DFT results

Compound  Symmetry  Method  Result
L12 Ni₃Pt  Pm3̄m  r²SCAN  electrons per atom (filled shells, Ni 3d) 8.8; band centre from the Fermi level (filled shells, Ni 3d) -2.23 eV; electrons per atom (filled shells, Pt 5d) 9.1; band centre from the Fermi level (filled shells, Pt 5d) -3.99 eV
orthorhombic GeMnNi  Pnma  r²SCAN  electrons per atom (filled shells, Mn 3d) 5.7; band centre from the Fermi level (filled shells, Mn 3d) -3.00 eV; electrons per atom (filled shells, Ni 3d) 8.9; band centre from the Fermi level (filled shells, Ni 3d) -2.34 eV; electrons per atom (filled shells, Ge 4s) 1.5; band centre from the Fermi level (filled shells, Ge 4s) -9.86 eV
layered monoclinic GeS₂  -  r2SCAN+rVV10  electrons per atom (filled shells, Ge 4s) 1.2; band centre from the valence band top (filled shells, Ge 4s) -9.64 eV; electrons per atom (filled shells, Ge 4p) 2.2; electrons per atom (filled shells, S 3p) 4.5; band centre from the valence band top (filled shells, S 3p) -2.07 eV
Cr₃KSe₃  P6₃/m  r²SCAN  electrons per atom (filled shells, K 3p) 6.0; band centre from the valence band top (filled shells, K 3p) -14.34 eV; electrons per atom (filled shells, Cr 3d) 4.9; band centre from the valence band top (filled shells, Cr 3d) -1.64 eV; electrons per atom (filled shells, Se 4p) 4.8; band centre from the valence band top (filled shells, Se 4p) -3.17 eV
IrNbNiV  Pmmm  r²SCAN  electrons per atom (filled shells, Nb 4d) 4.4; band centre from the Fermi level (filled shells, Nb 4d) -2.87 eV; electrons per atom (filled shells, V 3d) 3.9; band centre from the Fermi level (filled shells, V 3d) -1.89 eV; electrons per atom (filled shells, Ni 3d) 8.8; band centre from the Fermi level (filled shells, Ni 3d) -2.18 eV
Bi25O38  P1  r²SCAN  electrons per atom (filled shells, Bi 6s) 1.7; band centre from the valence band top (filled shells, Bi 6s) -8.79 eV; electrons per atom (filled shells, Bi 6p) 1.4; band centre from the valence band top (filled shells, Bi 6p) -3.93 eV; electrons per atom (filled shells, O 2p) 5.0; band centre from the valence band top (filled shells, O 2p) -2.95 eV
C₁₂H₁₆Br₂MnN₈  C2/c  r2SCAN+rVV10  electrons per atom (filled shells, Mn 3d) 5.2; band centre from the valence band top (filled shells, Mn 3d) -2.10 eV; electrons per atom (filled shells, C 2p) 2.9; band centre from the valence band top (filled shells, C 2p) -5.88 eV; electrons per atom (filled shells, N 2p) 3.4; band centre from the valence band top (filled shells, N 2p) -6.44 eV
Ga₄La₂Pt₃Rh  P4̄m2  r²SCAN  electrons per atom (filled shells, La 5d) 2.0; band centre from the Fermi level (filled shells, La 5d) -2.82 eV; electrons per atom (filled shells, La 4f) 0.2; band centre from the Fermi level (filled shells, La 4f) -2.01 eV; electrons per atom (filled shells, Rh 4d) 8.4; band centre from the Fermi level (filled shells, Rh 4d) -2.52 eV
CuLa₂Mg₄Pd  Amm2  r²SCAN  electrons per atom (filled shells, La 5d) 2.8; band centre from the Fermi level (filled shells, La 5d) -1.72 eV; electrons per atom (filled shells, La 4f) 0.2; band centre from the Fermi level (filled shells, La 4f) -1.41 eV; electrons per atom (filled shells, Pd 4d) 9.5; band centre from the Fermi level (filled shells, Pd 4d) -3.40 eV
AuGaY  C2/m  r²SCAN  electrons per atom (filled shells, Ga 4p) 2.6; band centre from the Fermi level (filled shells, Ga 4p) -2.71 eV
Hf₂Ni₃  I4/mmm  r²SCAN  electrons per atom (filled shells, Hf 5d) 3.2; band centre from the Fermi level (filled shells, Hf 5d) -2.71 eV; electrons per atom (filled shells, Ni 3d) 8.8; band centre from the Fermi level (filled shells, Ni 3d) -2.12 eV
GdKNaNbO₅  P4/nmm  r²SCAN  electrons per atom (filled shells, K 3p) 6.0; band centre from the valence band top (filled shells, K 3p) -13.08 eV; electrons per atom (filled shells, Gd 5d) 1.1; band centre from the valence band top (filled shells, Gd 5d) -3.02 eV; electrons per atom (filled shells, Gd 4f) 7.1; band centre from the valence band top (filled shells, Gd 4f) -2.73 eV
ScMg2Zn3  P4/mmm  r²SCAN  electrons per atom (filled shells, Sc 3d) 2.3; band centre from the Fermi level (filled shells, Sc 3d) -1.54 eV; electrons per atom (filled shells, Zn 3d) 10; band centre from the Fermi level (filled shells, Zn 3d) -7.54 eV
C₁₀H₁₁F₄N₃O₆  C2  r2SCAN+rVV10  electrons per atom (filled shells, N 2p) 3.8; band centre from the valence band top (filled shells, N 2p) -6.44 eV; electrons per atom (filled shells, F 2p) 5.3; band centre from the valence band top (filled shells, F 2p) -5.43 eV
NbSSe₃Tl₃  R3m  r2SCAN+rVV10  electrons per atom (filled shells, Tl 6s) 1.9; band centre from the valence band top (filled shells, Tl 6s) -4.08 eV; electrons per atom (filled shells, Tl 6p) 1.0; electrons per atom (filled shells, Nb 4d) 3.9; electrons per atom (filled shells, Se 4p) 4.4; band centre from the valence band top (filled shells, Se 4p) -1.72 eV
Ag₃Au₆In  P2₁/m  r²SCAN  electrons per atom (filled shells, Ag 4d) 9.9; band centre from the Fermi level (filled shells, Ag 4d) -4.58 eV; electrons per atom (filled shells, Au 5d) 9.7; band centre from the Fermi level (filled shells, Au 5d) -4.49 eV; electrons per atom (filled shells, In 5s) 1.3; band centre from the Fermi level (filled shells, In 5s) -6.15 eV
BrF₂Pu  Cmcm  r2SCAN+U  electrons per atom (filled shells, Pu 6d) 1.0; band centre from the valence band top (filled shells, Pu 6d) -5.22 eV; electrons per atom (filled shells, Pu 5f) 5.2; band centre from the valence band top (filled shells, Pu 5f) -1.26 eV; electrons per atom (filled shells, Br 4p) 5.3; band centre from the valence band top (filled shells, Br 4p) -2.67 eV
Th2Ni17-type Co₁₇Yb₂  -  r²SCAN  electrons per atom (filled shells, Yb 5d) 2.5; band centre from the Fermi level (filled shells, Yb 5d) -3.25 eV; electrons per atom (filled shells, Yb 4f) 13.6; band centre from the Fermi level (filled shells, Yb 4f) -0.64 eV; electrons per atom (filled shells, Co 3d) 7.7; band centre from the Fermi level (filled shells, Co 3d) -2.90 eV
C₄H₈AgFN₈  P1̄  r2SCAN+rVV10  electrons per atom (filled shells, H 1s) 0.5; band centre from the valence band top (filled shells, H 1s) -7.92 eV; electrons per atom (filled shells, F 2p) 5.7; band centre from the valence band top (filled shells, F 2p) -2.76 eV
Ca₂O₄Pt  Imma  r²SCAN  electrons per atom (filled shells, Pt 5d) 7.7; band centre from the valence band top (filled shells, Pt 5d) -3.83 eV; electrons per atom (filled shells, O 2p) 5.1; band centre from the valence band top (filled shells, O 2p) -3.15 eV
InMgSnY  Pmmm  r²SCAN  electrons per atom (filled shells, Sn 5s) 1.4; band centre from the Fermi level (filled shells, Sn 5s) -7.62 eV; electrons per atom (filled shells, Sn 5p) 3.0; band centre from the Fermi level (filled shells, Sn 5p) -2.85 eV
C₇H₆ClNS  P1̄  r2SCAN+rVV10  electrons per atom (filled shells, C 2p) 2.7; band centre from the valence band top (filled shells, C 2p) -5.19 eV; electrons per atom (filled shells, H 1s) 0.6; band centre from the valence band top (filled shells, H 1s) -6.60 eV; electrons per atom (filled shells, N 2p) 3.9; band centre from the valence band top (filled shells, N 2p) -6.21 eV
Bi₂Ca₂KNa  P4mm  r2SCAN+rVV10  electrons per atom (filled shells, K 3p) 6.0; band centre from the valence band top (filled shells, K 3p) -14.24 eV; electrons per atom (filled shells, Bi 6s) 1.8; band centre from the valence band top (filled shells, Bi 6s) -9.28 eV; electrons per atom (filled shells, Bi 6p) 4.8; band centre from the valence band top (filled shells, Bi 6p) -0.65 eV
Ag₅In₂Sr  Immm  r²SCAN  electrons per atom (filled shells, Ag 4d) 9.8; band centre from the Fermi level (filled shells, Ag 4d) -4.91 eV; electrons per atom (filled shells, In 5s) 1.5; band centre from the Fermi level (filled shells, In 5s) -5.50 eV; electrons per atom (filled shells, In 5p) 2.6; band centre from the Fermi level (filled shells, In 5p) -2.35 eV
AuBi₂K₃  C2/c  r2SCAN+rVV10  electrons per atom (filled shells, Bi 6p) 4.0; band centre from the valence band top (filled shells, Bi 6p) -1.76 eV
C₂₆H₆F₁₀N₂  P1̄  r2SCAN+rVV10  electrons per atom (filled shells, C 2p) 2.5; band centre from the valence band top (filled shells, C 2p) -5.15 eV; electrons per atom (filled shells, H 1s) 0.7; band centre from the valence band top (filled shells, H 1s) -5.74 eV; electrons per atom (filled shells, N 2p) 3.6; band centre from the valence band top (filled shells, N 2p) -3.12 eV
AlO₃Y  Cmcm  r²SCAN  electrons per atom (filled shells, Y 4d) 1.1; band centre from the valence band top (filled shells, Y 4d) -2.46 eV; electrons per atom (filled shells, Al 3p) 0.7; band centre from the valence band top (filled shells, Al 3p) -3.18 eV; electrons per atom (filled shells, O 2p) 5.1; band centre from the valence band top (filled shells, O 2p) -2.01 eV
DyRb₃Sc₂Se₆  C2/m  r2SCAN+rVV10  electrons per atom (filled shells, Rb 4p) 6.0; band centre from the valence band top (filled shells, Rb 4p) -10.83 eV; electrons per atom (filled shells, Dy 5d) 1.8; electrons per atom (filled shells, Sc 3d) 1.6; electrons per atom (filled shells, Se 4p) 4.9; band centre from the valence band top (filled shells, Se 4p) -1.79 eV
RaMoF5  P212121  r2SCAN+U  electrons per atom (filled shells, Mo 4d) 3.9; band centre from the valence band top (filled shells, Mo 4d) -2.62 eV; electrons per atom (filled shells, F 2p) 5.7; band centre from the valence band top (filled shells, F 2p) -4.32 eV
Ge₃Pd₄PtSr₂  P4̄m2  r²SCAN  electrons per atom (filled shells, Ge 4p) 3.0; band centre from the Fermi level (filled shells, Ge 4p) -3.17 eV
Cu₄Ge₂Sc₃Si₂  Immm  r²SCAN  electrons per atom (filled shells, Ge 4p) 3.6; band centre from the Fermi level (filled shells, Ge 4p) -3.41 eV; electrons per atom (filled shells, Si 3p) 3.3; band centre from the Fermi level (filled shells, Si 3p) -3.27 eV
In₃NiRh₂Y₃  P6̄2m  r²SCAN  electrons per atom (filled shells, Y 4d) 2.0; band centre from the Fermi level (filled shells, Y 4d) -2.29 eV; electrons per atom (filled shells, Ni 3d) 8.9; band centre from the Fermi level (filled shells, Ni 3d) -1.65 eV; electrons per atom (filled shells, Rh 4d) 8.5; band centre from the Fermi level (filled shells, Rh 4d) -2.23 eV